Computed values

low-density a-InGaZnO4 model with ρ = 5.24 g·cm⁻³, Zn atom (with a share of the trapped electrons; neighbours O at 1.95, 2.01 and 2.05 Å; nearest metal In at 2.64 Å; 5.38 Å from the defect) at interstitial H (charge -1; as a hydroxyl; nearest metals Ga at 2.5 Å, In at 2.8 Å, Zn at 3.1 Å, Ga at 3.2 Å and Zn at 5.4 Å)
functional: LAK ΔSCF on r2SCAN geometries
remark: not checked against measurements; a learned potential made the glass; it may ionize in a larger cell; metals trap two of the electrons, and in HSE06 such forms are almost never as stable as charge +1; includes a lasting rearrangement of the glass; without the cell's charged background, about 0.2 eV higher per unit of positive charge
E_B(Zn 2p) − ⟨E_B(Zn 2p, defect-free film)⟩: -0.21 eV

amorphous Ga-Zn oxide (Ga:Zn = 1:5), Zn atom (neighbours O at 1.91, 1.95 and 2.01 Å; H at 1.66 Å; nearest metal Ga at 2.76 Å; 1.5 Å from the defect) at an O vacancy holding one H (charge +1; as H on metal; the missing O was bonded to 1 Ga and 3 Zn; nearest metals Zn at 1.5 Å, Zn at 2.1 Å, Zn at 2.1 Å, Ga at 2.4 Å and Zn at 3.4 Å)
functional: r2SCAN ΔSCF
remark: not checked against measurements; a learned potential made the glass; without the cell's charged background, about 0.2 eV higher per unit of positive charge
E_B(Zn 2p) − ⟨E_B(Zn 2p, defect-free film)⟩: 0.70 eV

amorphous 1:1:4 indium-gallium-zinc oxide, Zn atom (neighbours O at 1.91, 2.05, 2.05 and 2.07 Å; nearest metal Ga at 2.68 Å; 2.16 Å from the defect) at an O vacancy (charge +2; the missing O was bonded to 4 Zn; nearest metals Zn at 2.0 Å, Zn at 2.1 Å, Zn at 2.2 Å, Zn at 2.8 Å and Zn at 3.3 Å)
functional: HSE06 ΔSCF on r2SCAN geometries
remark: not checked against measurements; a learned potential made the glass; without the cell's charged background, about 0.2 eV higher per unit of positive charge
E_B(Zn 2p) − ⟨E_B(Zn 2p, defect-free film)⟩: 0.47 eV

amorphous 2:2:1 indium-gallium-zinc oxide, Zn atom (neighbours O at 1.91, 1.95, 1.96 and 2.07 Å; nearest metal Zn at 2.96 Å), quenched structure 8, no defects
functional: r2SCAN ΔSCF
remark: not checked against measurements; a learned potential made the glass
E_B(Zn 2p) − ⟨E_B(Zn 2p, defect-free film)⟩: 0.09 eV

amorphous Ga-Zn oxide (Ga:Zn = 1:1), nearest metal to an H on metal at an O vacancy holding one H (charge +1)
functional: r2SCAN ΔSCF
remark: not checked against measurements; a learned potential made the glass; without the cell's charged background, about 0.2 eV higher per unit of positive charge; some sites include a lasting rearrangement of the glass
Zn 2p ⟨ΔE_b⟩ over 4 Zn sites (zero at the mean Zn binding energy of the film without defects): 0.10 eV
lower end of the range of Zn 2p binding-energy shifts ΔE_b at 4 Zn sites (zero at the Zn mean of the film without defects): -0.01 eV
highest zinc 2p binding-energy shift among the 4 sites occupied by zinc, with that element's mean in the defect-free film taken as zero: 0.29 eV

amorphous 1:3:6 indium-gallium-zinc oxide, Zn atom (with a share of the trapped electrons; neighbours O at 1.97, 2.04 and 2.07 Å; nearest metal Zn at 2.50 Å; 3.55 Å from the defect) at interstitial H (charge -1; as a hydroxyl; nearest metals Ga at 2.3 Å, Zn at 2.4 Å, Zn at 2.5 Å, Zn at 2.6 Å and Zn at 2.6 Å)
functional: LAK ΔSCF on r2SCAN geometries
remark: not checked against measurements; a learned potential made the glass; metals trap two of the electrons, and in HSE06 such forms are almost never as stable as charge +1; includes a lasting rearrangement of the glass; without the cell's charged background, about 0.2 eV higher per unit of positive charge
E_B(Zn 2p) − ⟨E_B(Zn 2p, defect-free film)⟩: -0.11 eV

amorphous 1:1:2 indium-gallium-zinc oxide, Zn atom (neighbours O at 1.82, 1.89 and 1.95 Å; nearest metal Zn at 2.68 Å; 3.0 Å from the defect) at an O vacancy (charge +2; the missing O was bonded to 2 In and 2 Zn; nearest metals Zn at 2.0 Å, In at 2.4 Å, In at 2.4 Å, Zn at 3.0 Å and Ga at 3.4 Å)
functional: HSE06 ΔSCF on r2SCAN geometries
remark: not checked against measurements; a learned potential made the glass; includes a lasting rearrangement of the glass; without the cell's charged background, about 0.2 eV higher per unit of positive charge
E_B(Zn 2p) − ⟨E_B(Zn 2p, defect-free film)⟩: 0.66 eV

amorphous 1:3:2 indium-gallium-zinc oxide, Zn atom (with a share of the trapped electrons; neighbours O at 1.92, 2.04 and 2.10 Å; nearest metal In at 2.52 Å; 4.68 Å from the defect) at an O vacancy holding one H (charge -1; as H on metal; the missing O was bonded to 1 In, 1 Ga and 2 Zn; nearest metals Ga at 1.5 Å, Zn at 1.9 Å, Zn at 2.6 Å, In at 2.7 Å and Ga at 3.6 Å)
functional: LAK ΔSCF on r2SCAN geometries
remark: not checked against measurements; a learned potential made the glass; it may ionize in a larger cell; metals trap two of the electrons, and in HSE06 such forms are almost never as stable as charge +1; without the cell's charged background, about 0.2 eV higher per unit of positive charge
E_B(Zn 2p) − ⟨E_B(Zn 2p, defect-free film)⟩: -0.44 eV